r2SCAN run on TiTa2C3 (space group #71) finished: Ti rms displacement from equilibrium along a, ⟨u_a²⟩^(1/2), at 298 K = 0.056 Å, RMS atomic displacement (Ti, b axis, 298 K) = 0.054 Å, square root of the c-axis mean-square displacement (MSD) of Ti at 298 K = 0.055 Å, Ta rms displacement from equilibrium along a, ⟨u_a²⟩^(1/2), at 298 K = 0.048 Å, RMS atomic displacement (Ta, b axis, 298 K) = 0.050 Å, square root of the c-axis mean-square displacement (MSD) of Ta at 298 K = 0.048 Å
r2SCAN+rVV10 run on BaYAgTe2Se (space group #63) finished: Se rms displacement from equilibrium along a, ⟨u_a²⟩^(1/2), at 298 K = 0.097 Å, RMS atomic displacement (Se, b axis, 298 K) = 0.108 Å, square root of the c-axis mean-square displacement (MSD) of Se at 298 K = 0.095 Å
r2SCAN run on Ba2EuNbO6 (space group C2/c) finished: Nb rms displacement from equilibrium along a, ⟨u_a²⟩^(1/2), at 298 K = 0.061 Å, RMS atomic displacement (Nb, b axis, 298 K) = 0.063 Å, square root of the c-axis mean-square displacement (MSD) of Nb at 298 K = 0.061 Å, O rms displacement from equilibrium along a, ⟨u_a²⟩^(1/2), at 298 K = 0.111 Å, RMS atomic displacement (O, b axis, 298 K) = 0.123 Å, square root of the c-axis mean-square displacement (MSD) of O at 298 K = 0.111 Å
r2SCAN run on Li4Ca2MgSi2N6 (space group #12) finished: Mg rms displacement from equilibrium along a, ⟨u_a²⟩^(1/2), at 298 K = 0.142 Å, RMS atomic displacement (Mg, b axis, 298 K) = 0.069 Å, square root of the c-axis mean-square displacement (MSD) of Mg at 298 K = 0.140 Å, Si rms displacement from equilibrium along a, ⟨u_a²⟩^(1/2), at 298 K = 0.063 Å, RMS atomic displacement (Si, b axis, 298 K) = 0.057 Å, square root of the c-axis mean-square displacement (MSD) of Si at 298 K = 0.058 Å
r2SCAN run on BaSnV2O8 (space group P-3) finished: square root of the c-axis mean-square displacement (MSD) of O at 298 K = 0.128 Å, rms thermal displacement of O atoms normal to the c axis at 298 K = 0.131 Å
r2SCAN+rVV10 run on BaSr3Sb2O (space group #107) finished: square root of the c-axis mean-square displacement (MSD) of O at 298 K = 0.135 Å, rms thermal displacement of O atoms normal to the c axis at 298 K = 0.089 Å
r2SCAN+rVV10 run on RbLiSe (space group P4/nmm) finished: square root of the c-axis mean-square displacement (MSD) of Rb at 298 K = 0.142 Å, rms thermal displacement of Rb atoms normal to the c axis at 298 K = 0.136 Å, square root of the c-axis mean-square displacement (MSD) of Li at 298 K = 0.142 Å, rms thermal displacement of Li atoms normal to the c axis at 298 K = 0.142 Å, square root of the c-axis mean-square displacement (MSD) of Se at 298 K = 0.125 Å, rms thermal displacement of Se atoms normal to the c axis at 298 K = 0.111 Å
r2SCAN run on ZnSeO3 (space group #61) finished: Zn rms displacement from equilibrium along a, ⟨u_a²⟩^(1/2), at 298 K = 0.099 Å, RMS atomic displacement (Zn, b axis, 298 K) = 0.089 Å, square root of the c-axis mean-square displacement (MSD) of Zn at 298 K = 0.111 Å, Se rms displacement from equilibrium along a, ⟨u_a²⟩^(1/2), at 298 K = 0.081 Å, RMS atomic displacement (Se, b axis, 298 K) = 0.087 Å, square root of the c-axis mean-square displacement (MSD) of Se at 298 K = 0.096 Å
r2SCAN+U run on GaCrWO6 (space group #102) finished: square root of the c-axis mean-square displacement (MSD) of O at 298 K = 0.063 Å, rms thermal displacement of O atoms normal to the c axis at 298 K = 0.070 Å
r2SCAN run on Zn2PdO4 (space group #91) finished: square root of the c-axis mean-square displacement (MSD) of Zn at 298 K = 0.078 Å, rms thermal displacement of Zn atoms normal to the c axis at 298 K = 0.077 Å, square root of the c-axis mean-square displacement (MSD) of Pd at 298 K = 0.054 Å, rms thermal displacement of Pd atoms normal to the c axis at 298 K = 0.054 Å, square root of the c-axis mean-square displacement (MSD) of O at 298 K = 0.074 Å, rms thermal displacement of O atoms normal to the c axis at 298 K = 0.073 Å
r2SCAN run on Ca3Cr3N5 (space group #2) finished: Ca rms displacement from equilibrium along a, ⟨u_a²⟩^(1/2), at 298 K = 0.099 Å, RMS atomic displacement (Ca, b axis, 298 K) = 0.098 Å, square root of the c-axis mean-square displacement (MSD) of Ca at 298 K = 0.085 Å, Cr rms displacement from equilibrium along a, ⟨u_a²⟩^(1/2), at 298 K = 0.068 Å, RMS atomic displacement (Cr, b axis, 298 K) = 0.079 Å, square root of the c-axis mean-square displacement (MSD) of Cr at 298 K = 0.071 Å
r2SCAN+rVV10 run on Ba3Ag2S4 (space group #12) finished: Ag rms displacement from equilibrium along a, ⟨u_a²⟩^(1/2), at 298 K = 0.150 Å, RMS atomic displacement (Ag, b axis, 298 K) = 0.150 Å, square root of the c-axis mean-square displacement (MSD) of Ag at 298 K = 0.119 Å, Ba rms displacement from equilibrium along a, ⟨u_a²⟩^(1/2), at 298 K = 0.106 Å, RMS atomic displacement (Ba, b axis, 298 K) = 0.101 Å, square root of the c-axis mean-square displacement (MSD) of Ba at 298 K = 0.107 Å